DFT results

* CaZrCu2 (P4/mmm): LDA (VWN) average DOS within approximately ±0.2 eV of the Fermi level 0.948 states/eV per atom
* Rb2NaInI3Cl (Pm): HSE06 formation energy per atom -1.42 eV per atom
* ordered CsCuTe<sub>0.75</sub>Se<sub>0.25</sub> (#8): HSE06 mean atomic volume 42.4 Å³/atom
* LiInSnTe3Se (P1): PBE0-1/3 (remark: without LO-TO splitting) highest-frequency Γ mode without LO–TO splitting 315 cm^-1
* V<sub>3</sub>Mo<sub>2</sub> (#166): AM05 mean atomic volume 13.8 Å³/atom
* In4SiGeS2Te4 (Amm2): PET-OMAD-S (machine-learned potential) formation energy per atom -0.22 eV per atom
* ordered Hg<sub>0.2</sub>Cd<sub>0.8</sub>S<sub>0.2</sub>Se<sub>0.8</sub> (#44): PBEsol incompressibility 54 GPa
* ordered MoGe<sub>0.5</sub>Si<sub>1.5</sub> (#25), on the lattice of Ti2GeSi3: LDA (VWN) average DOS within approximately ±0.2 eV of the Fermi level 0.354 states/eV per atom
* IrAgCu<sub>3</sub> (#8), +3.6% biaxial strain in the (001) plane: PET-OMAD-S (machine-learned potential) mean atomic volume 13.7 Å³/atom
* yttrium bismuth copper oxide YBiCu2O4 (No. 164), (1,1) superlattice: HSE06 computed electronic band gap 2.17 eV
* Zn7S3Te4 (Imm2): HSE06 a-axis length 4.131 Å, cell parameter along the b axis 29.14 Å, unit-cell edge length c 5.780 Å, density 5.081 g/cm^3, average nearest-neighbor distance 2.469 Å, smallest first-neighbour distance of sulfur 2.352 Å
* B<sub>4</sub>N<sub>3</sub>As (#156), +1.2% biaxial strain in the (0001) plane: PBEsol bulk resistivity at room temperature 67.7 micro-ohm cm